Task: estimate the DFT (PBE) result for RuCo₂NiSi₈ [No. 47].
Answer: density of states within about 0.4 eV of the Fermi level 0.334 states/eV per atom

Q: What does DFT (PBEsol) give for the (0 1 0) surface of gold sesquioxide (Au₂O₃) [No. 43] (12.8 Å thick film)?
A: The ionization energy is 6.5 eV.

Task: estimate the DFT (PBE) result for hcp elemental rhodium(112̄0) surface (6.8 Å thick film).
Answer: work function 4.6 eV
As measured, Rh (Fm-3m) has a work function of 4.98 eV (thermionic emission).

Q: What does DFT (PBEsol) give for a 2D sheet of ZrSnSeS₃ (remark: doubtful)?
A: The work function is 6.0 eV.

Q: What does r2SCAN+D3(BJ) give for La incorporated on the Ba sublattice in barium dihydride (BaH₂) [No. 62] (1 in every 8 substituted) (remark: doubtful)?
A: The net spin moment of the cell is 0.355 μB and the largest spin moment on one atom is 0.028 μB.

Task: estimate the HSE06@PBE result for pyrite-type CdS₂(0 0 1) surface [No. 205] (12.6 Å thick film) (remark: doubtful: the k-points may have missed a band edge, or a crossing of bands).
Answer: electron affinity 3.3 eV

Q: What does DFT-LDA give for the (11-20) surface of CuZn [R-3m] (7.8 Å film)?
A: The mean distance to the nearest neighbour is 2.455 Å, the distance between the film's outermost nuclei is 6.376 Å and the shortest distance between two atoms is 2.401 Å.

Q: What does r2SCAN meta-GGA give for Li incorporated on the Zn sublattice (site 2 of 5) in HgZn₅SeTe₅ [No. 156] (1 in every 15 substituted) (remark: doubtful)?
A: The net spin moment of the cell is 0.435 μB and the largest spin moment on one atom is 0.043 μB.

Task: estimate the rev-vdW-DF2 result for Y₂Ti₂GeSi [No. 99].
Answer: density of states within about 0.4 eV of the Fermi level 1.052 states/eV per atom

Task: estimate the r2SCAN meta-GGA result for ordered TaW₀.₅Mo₁.₅(0 1 0) surface [No. 38] (9.2 Å thick film) (remark: doubtful).
Answer: density of states within about 0.2 eV of the Fermi level 0.666 states/eV per atom

Q: What does PET-OMat-S (machine-learned potential) give for GaAl₃B₂AsP₅ [No. 8]?
A: The energy of formation is -0.3 eV/atom.

Task: estimate the DFT-LDA result for PtNi₅(1 1 0) surface [No. 47] (8.4 Å thick film) (remark: doubtful: it includes the strain energy of another functional's geometry).
Answer: surface energy 2.6 J/m2